Calculated properties

Al2GaIn7P8Sb2 (No. 6) was studied in PBEsol, where its energy of mixing from In4AlP4Sb and Ga4AlP4Sb in the R3m structure equals 8.140 meV/atom.